DFT results

Q: What does r2SCAN give for MnCo4Ge6 (manganese cobalt germanide) in #121?
A: The Mn 3d projected DOS at the Fermi level (states/eV per Mn atom) is 0.13, the Co 3d projected DOS at the Fermi level (states/eV per Co atom) is 0.45, the Ge 4s projected DOS at the Fermi level (states/eV per Ge atom) is 0.022 and the Ge 4p projected DOS at the Fermi level (states/eV per Ge atom) is 0.14.

Q: What does r2SCAN give for Sr3Pt8Ge (strontium platinum germanide) in #160?
A: The Sr 4d projected DOS at the Fermi level (states/eV per Sr atom) is 0.27, the Pt 5d projected DOS at the Fermi level (states/eV per Pt atom) is 0.47, the Ge 4s projected DOS at the Fermi level (states/eV per Ge atom) is 0.024 and the Ge 4p projected DOS at the Fermi level (states/eV per Ge atom) is 0.88.

Q: What does r2SCAN give for CoNi9Ge2 (cobalt nickel germanide) in #123?
A: The Co 3d projected DOS at the Fermi level (states/eV per Co atom) is 0.61, the Ni 3d projected DOS at the Fermi level (states/eV per Ni atom) is 0.66, the Ge 4s projected DOS at the Fermi level (states/eV per Ge atom) is 0.029 and the Ge 4p projected DOS at the Fermi level (states/eV per Ge atom) is 0.12.

Q: What does r2SCAN give for cubic antiperovskite Ca3AuN?
A: The Ca 3d projected DOS at the Fermi level (states/eV per Ca atom) is 0.35, the Au 5d projected DOS at the Fermi level (states/eV per Au atom) is 0.025 and the N 2p projected DOS at the Fermi level (states/eV per N atom) is 0.15.

Task: estimate the r2SCAN result for La3Au3Ga intermetallic in #12.
Answer: La 5d projected DOS at the Fermi level (states/eV per La atom) 1.17, La 4f projected DOS at the Fermi level (states/eV per La atom) 0.13, Au 5d projected DOS at the Fermi level (states/eV per Au atom) 0.085, Ga 4s projected DOS at the Fermi level (states/eV per Ga atom) 0.038 and Ga 4p projected DOS at the Fermi level (states/eV per Ga atom) 1.10

Task: estimate the r2SCAN result for D023 HfAl3 in #139.
Answer: Hf 5d projected DOS at the Fermi level (states/eV per Hf atom) 0.56 and Al 3p projected DOS at the Fermi level (states/eV per Al atom) 0.11

Task: estimate the r2SCAN result for Ti5Ru4Ir in P4/mmm.
Answer: Ti 3d projected DOS at the Fermi level (states/eV per Ti atom) 0.40, Ru 4d projected DOS at the Fermi level (states/eV per Ru atom) 0.13 and Ir 5d projected DOS at the Fermi level (states/eV per Ir atom) 0.61

Q: What does r2SCAN give for Hf8Zn2C3N3 in #164?
A: The Hf 5d projected DOS at the Fermi level (states/eV per Hf atom) is 0.42, the Zn 3d projected DOS at the Fermi level (states/eV per Zn atom) is 0.022, the C 2p projected DOS at the Fermi level (states/eV per C atom) is 0.064 and the N 2p projected DOS at the Fermi level (states/eV per N atom) is 0.081.

Q: What does r2SCAN give for Zr4CrBi2 in I4/mcm?
A: The Zr 4d projected DOS at the Fermi level (states/eV per Zr atom) is 0.23, the Cr 3d projected DOS at the Fermi level (states/eV per Cr atom) is 0.079, the Bi 6s projected DOS at the Fermi level (states/eV per Bi atom) is 0.003 and the Bi 6p projected DOS at the Fermi level (states/eV per Bi atom) is 0.073.

Task: estimate the r2SCAN+rVV10 result for CeAg2SnBr8 in P2/m.
Answer: Ag 4d projected DOS at the Fermi level (states/eV per Ag atom) 0.15, Ce 5d projected DOS at the Fermi level (states/eV per Ce atom) 0.11, Ce 4f projected DOS at the Fermi level (states/eV per Ce atom) 4.92, Sn 5s projected DOS at the Fermi level (states/eV per Sn atom) 0.77, Sn 5p projected DOS at the Fermi level (states/eV per Sn atom) 0.021 and Br 4p projected DOS at the Fermi level (states/eV per Br atom) 0.21

Q: What does r2SCAN give for Y2AgZn5 intermetallic in #63?
A: The Y 4d projected DOS at the Fermi level (states/eV per Y atom) is 1.03, the Ag 4d projected DOS at the Fermi level (states/eV per Ag atom) is 0.053 and the Zn 3d projected DOS at the Fermi level (states/eV per Zn atom) is 0.009.

Task: estimate the r2SCAN result for La3Mg2Ag3In intermetallic in #38.
Answer: La 5d projected DOS at the Fermi level (states/eV per La atom) 1.47, La 4f projected DOS at the Fermi level (states/eV per La atom) 0.15, Ag 4d projected DOS at the Fermi level (states/eV per Ag atom) 0.057, In 5s projected DOS at the Fermi level (states/eV per In atom) 0.046 and In 5p projected DOS at the Fermi level (states/eV per In atom) 1.01

Q: What does r2SCAN give for Ce8CoGa3 intermetallic in #186?
A: The Ce 5d projected DOS at the Fermi level (states/eV per Ce atom) is 0.52, the Ce 4f projected DOS at the Fermi level (states/eV per Ce atom) is 1.36, the Co 3d projected DOS at the Fermi level (states/eV per Co atom) is 0.20, the Ga 4s projected DOS at the Fermi level (states/eV per Ga atom) is 0.017 and the Ga 4p projected DOS at the Fermi level (states/eV per Ga atom) is 0.23.

Task: estimate the r2SCAN result for TiMoIr6 intermetallic in #187.
Answer: Ti 3d projected DOS at the Fermi level (states/eV per Ti atom) 0.17, Mo 4d projected DOS at the Fermi level (states/eV per Mo atom) 0.49 and Ir 5d projected DOS at the Fermi level (states/eV per Ir atom) 0.41

Task: estimate the r2SCAN result for La3Rh7Pd2 intermetallic in #166.
Answer: La 5d projected DOS at the Fermi level (states/eV per La atom) 0.27, La 4f projected DOS at the Fermi level (states/eV per La atom) 0.052, Rh 4d projected DOS at the Fermi level (states/eV per Rh atom) 0.94 and Pd 4d projected DOS at the Fermi level (states/eV per Pd atom) 0.45

Q: What does r2SCAN give for MgPdPtIn intermetallic in #216?
A: The Pd 4d projected DOS at the Fermi level (states/eV per Pd atom) is 0.25, the Pt 5d projected DOS at the Fermi level (states/eV per Pt atom) is 0.29, the In 5s projected DOS at the Fermi level (states/eV per In atom) is 0.082 and the In 5p projected DOS at the Fermi level (states/eV per In atom) is 0.48.

Q: What does r2SCAN give for Zr3Co2PtAl3 intermetallic in #189?
A: The Zr 4d projected DOS at the Fermi level (states/eV per Zr atom) is 0.60, the Co 3d projected DOS at the Fermi level (states/eV per Co atom) is 0.50, the Pt 5d projected DOS at the Fermi level (states/eV per Pt atom) is 0.17 and the Al 3p projected DOS at the Fermi level (states/eV per Al atom) is 0.35.

Task: estimate the r2SCAN result for V3FeCo4 in Amm2.
Answer: V 3d projected DOS at the Fermi level (states/eV per V atom) 0.81, Fe 3d projected DOS at the Fermi level (states/eV per Fe atom) 0.42 and Co 3d projected DOS at the Fermi level (states/eV per Co atom) 0.33

Q: What does r2SCAN give for SrMg2Cu2Ge2 (strontium magnesium copper germanide) in #166?
A: The Sr 4d projected DOS at the Fermi level (states/eV per Sr atom) is 0.45, the Cu 3d projected DOS at the Fermi level (states/eV per Cu atom) is 0.064, the Ge 4s projected DOS at the Fermi level (states/eV per Ge atom) is 0.007 and the Ge 4p projected DOS at the Fermi level (states/eV per Ge atom) is 0.24.

Q: What does r2SCAN give for La14ZnIn intermetallic in #123?
A: The La 5d projected DOS at the Fermi level (states/eV per La atom) is 0.88, the La 4f projected DOS at the Fermi level (states/eV per La atom) is 0.099, the Zn 3d projected DOS at the Fermi level (states/eV per Zn atom) is 0.009, the In 5s projected DOS at the Fermi level (states/eV per In atom) is 0.014 and the In 5p projected DOS at the Fermi level (states/eV per In atom) is 0.57.

Task: estimate the r2SCAN result for CrNi12Si3 (chromium nickel silicide) in #123.
Answer: Cr 3d projected DOS at the Fermi level (states/eV per Cr atom) 0.91, Ni 3d projected DOS at the Fermi level (states/eV per Ni atom) 0.63 and Si 3p projected DOS at the Fermi level (states/eV per Si atom) 0.10

Task: estimate the r2SCAN+rVV10 result for AmSe2I2 in #2.
Answer: Am 6d projected DOS at the Fermi level (states/eV per Am atom) 0.067, Am 5f projected DOS at the Fermi level (states/eV per Am atom) 0.63, Se 4p projected DOS at the Fermi level (states/eV per Se atom) 0.22 and I 5p projected DOS at the Fermi level (states/eV per I atom) 0.18

Task: estimate the r2SCAN result for HfZrFeIr intermetallic in #216.
Answer: Hf 5d projected DOS at the Fermi level (states/eV per Hf atom) 0.33, Zr 4d projected DOS at the Fermi level (states/eV per Zr atom) 0.40, Fe 3d projected DOS at the Fermi level (states/eV per Fe atom) 0.29 and Ir 5d projected DOS at the Fermi level (states/eV per Ir atom) 0.20

Task: estimate the r2SCAN result for Sc3Ir4In intermetallic in #166.
Answer: Sc 3d projected DOS at the Fermi level (states/eV per Sc atom) 0.025, Ir 5d projected DOS at the Fermi level (states/eV per Ir atom) 0.019, In 5s projected DOS at the Fermi level (states/eV per In atom) 0.002 and In 5p projected DOS at the Fermi level (states/eV per In atom) 0.061

Q: What does r2SCAN give for LaNiRhZn intermetallic in #160?
A: The La 5d projected DOS at the Fermi level (states/eV per La atom) is 0.73, the La 4f projected DOS at the Fermi level (states/eV per La atom) is 0.049, the Ni 3d projected DOS at the Fermi level (states/eV per Ni atom) is 0.52, the Rh 4d projected DOS at the Fermi level (states/eV per Rh atom) is 0.51 and the Zn 3d projected DOS at the Fermi level (states/eV per Zn atom) is 0.018.

Task: estimate the r2SCAN result for Ag6InO8(NO3) in #42.
Answer: Ag 4d projected DOS at the Fermi level (states/eV per Ag atom) 0.45, In 5s projected DOS at the Fermi level (states/eV per In atom) 0.00, In 5p projected DOS at the Fermi level (states/eV per In atom) 0.066, N 2p projected DOS at the Fermi level (states/eV per N atom) 0.007 and O 2p projected DOS at the Fermi level (states/eV per O atom) 0.32

Task: estimate the r2SCAN result for CaNi3Al2 intermetallic in #191.
Answer: Ca 3d projected DOS at the Fermi level (states/eV per Ca atom) 0.15, Ni 3d projected DOS at the Fermi level (states/eV per Ni atom) 0.25 and Al 3p projected DOS at the Fermi level (states/eV per Al atom) 0.27

Q: What does r2SCAN give for Mn2Rh3Ir3 in Pmmm?
A: The Mn 3d projected DOS at the Fermi level (states/eV per Mn atom) is 0.52, the Rh 4d projected DOS at the Fermi level (states/eV per Rh atom) is 0.96 and the Ir 5d projected DOS at the Fermi level (states/eV per Ir atom) is 0.96.

Task: estimate the r2SCAN result for Ba3Ga2Ge2 (barium gallium germanide) in #12.
Answer: Ba 5d projected DOS at the Fermi level (states/eV per Ba atom) 0.51, Ga 4s projected DOS at the Fermi level (states/eV per Ga atom) 0.069, Ga 4p projected DOS at the Fermi level (states/eV per Ga atom) 0.47, Ge 4s projected DOS at the Fermi level (states/eV per Ge atom) 0.021 and Ge 4p projected DOS at the Fermi level (states/eV per Ge atom) 0.39

Q: What does r2SCAN give for LuMgAu2 intermetallic in #225?
A: The Lu 5d projected DOS at the Fermi level (states/eV per Lu atom) is 0.84, the Lu 4f projected DOS at the Fermi level (states/eV per Lu atom) is 0.001 and the Au 5d projected DOS at the Fermi level (states/eV per Au atom) is 0.071.

Q: What does r2SCAN give for MnPt4Zn3 intermetallic in #139?
A: The Mn 3d projected DOS at the Fermi level (states/eV per Mn atom) is 0.18, the Pt 5d projected DOS at the Fermi level (states/eV per Pt atom) is 0.15 and the Zn 3d projected DOS at the Fermi level (states/eV per Zn atom) is 0.007.

Task: estimate the r2SCAN result for LiYGa4 intermetallic in #187.
Answer: Y 4d projected DOS at the Fermi level (states/eV per Y atom) 0.12, Ga 4s projected DOS at the Fermi level (states/eV per Ga atom) 0.015 and Ga 4p projected DOS at the Fermi level (states/eV per Ga atom) 0.049